Computed values

crystal; system; functional; remark; result
interstitial H atom near the interface of a HfSiO4 layer on Si(001); 0.6 Å into the Si from interface 1, the upper (001) face of Si against HfSiO4, bonded to 1 O at charge +1, bonded to 2 Hf at charge -1; DFT-HSE06; "one site in one model; one charge is only metastable; its depth differs with its charge; this method missed its lab check"; "+1/0 CTL with respect to the VBM of Si 1.94 eV; depth of the (+1/0) transition level below the Si conduction band edge -0.82 eV; Fermi level above the amorphous HfSiO4 VBM at which charge states +1 and 0 have equal formation energy 4.71 eV; E_C − E_t (+1/0, a-HfSiO4) 1.19 eV; +1/-1 CTL with respect to the VBM of Si 1.15 eV; depth of the (+1/-1) transition level below the Si conduction band edge -0.02 eV"
interstitial O atom near the interface of a SiO2 layer on Si(111); 0.6 Å into the Si from interface 1, bonded to 2 Si at charge 0, bonded to 2 Si at charge -2; DFT-HSE06; "one site in one model; one charge is only metastable; its depth differs with its charge; this method missed its lab check"; "0/-2 CTL with respect to the VBM of Si 2.43 eV; depth of the (0/-2) transition level below the Si conduction band edge -1.30 eV; Fermi level above the amorphous SiO2 VBM at which charge states 0 and -2 have equal formation energy 5.93 eV; E_C − E_t (0/-2, a-SiO2) 1.54 eV"
interstitial K atom near the interface of a Si4O5N2 layer on Si(001); 0.3 Å into the Si from interface 2, bonded to 1 H + 2 N + 6 O at charge +1, bonded to 1 H + 2 N + 2 O + 2 Si at charge -1; TASK; "one site in one model; a metastable level in HSE06; includes a wider rearrangement of the stack; the same calculation in HSE06 missed its lab check"; 0/-1 CTL with respect to the VBM of Si 0.87 eV